Computed values

Ag3HfBr2F6 in C2/m
functional: HSE
computed spin-resolved band gap (one channel): 3.79 eV